| compound | system | theory | remark | result |
|---|---|---|---|---|
| gas-phase electron-impact dissociative ionization e + SiFCl₂I → SiCl₂I⁺ + F + 2e | - | B2GP-PLYP-D3(BJ)//ωB97X-D3(BJ) | not checked against measurements | thermochemical threshold energy at 0 K 13.93 eV |
| TiN(100) (clean surface) | reaction InMe3 → C3H8In* + H* (by C-H scission, on the surface's metal atoms; InMe3 = trimethylindium), supercell area of 1.16 nm² | r2SCAN+rVV10 | this method missed its lab check on barriers | activation barrier (from the adsorbed state) 1.82 eV; transition-state energy (relative to the separated reactants) 0.33 eV |